Computed values

rev-vdW-DF2 run on the reaction AlCpCl2* → AlCpCl* + Cl* on Al-terminated θ-CuAl2(001) (remark: the saddle has no imaginary mode on a rigid slab) finished: d(Al–Cl) at the transition state for the bond being cleaved = 3.23 Å, net Bader charge on the adsorbate in the activated complex = -1.78 e, ΔZPE‡ (forward) = -0.04 eV
rev-vdW-DF2 run on Al(CH2CHCH2)Cl2(ads) → Al(CH2CHCH2)Cl(ads) + Cl(ads) on IrAl(110) with mixed Al/Ir termination finished: d(Al–Cl) at the transition state for the bond being cleaved = 3.29 Å, imaginary frequency of the transition state (magnitude, rigid slab) = 46 cm-1, net Bader charge on the adsorbate in the activated complex = -0.11 e, ΔZPE‡ (forward) = -0.01 eV